Calculated properties

crystal, system, method, remark, result
cyclopentadiene dehydrogenation (C5H6* → C5H5* + H*) on Al/Co-terminated CoAl(110), -, rev-vdW-DF2, not checked against measurements, reaction energy (each species adsorbed separately) -0.09 eV
"ZrO2:Al (Pca2₁, 6.25% cation-site substitution, 1.56% of O sites vacant for charge balance)", "(001) layer biaxially strained by 0%, one Zr30Al2O63 quasirandom cell, no configurational averaging", r²SCAN+rVV10, -, volume per cation site 33.60 Å³; mean polar displacement of the anions from their fluorite sites 0.223 Å; mean in-plane stress (positive if tensile) 0.0 GPa
6-atom Ir cluster supported on α-cristobalite SiO2(101) with a single-silanol density of 4.9 nm⁻², "most stable cluster geometry obtained, surface reaction not included", HSE06+D3(BJ)//r²SCAN+rVV10, the same calculation in r2SCAN+rVV10 missed its lab check; may include a change of the surface itself; rests on an intact structure that is metastable against reacting with the surface, binding energy per atom against isolated adatoms (positive if bound) 2.71 eV; binding energy per atom against free atoms (positive if bound) 3.80 eV; energy to split into adsorbed clusters of 4 and 2 atoms 4.17 eV
zirconium at the Σ5 (210)[001] symmetric tilt grain boundary in fcc copper, "Cu-site substitution, d = 1.1 Å from the GB plane, GB area per solute 0.86 nm²", r2SCAN, this method missed its lab check, segregation energy from a substitutional site in bulk Cu (negative if bound) -0.27 eV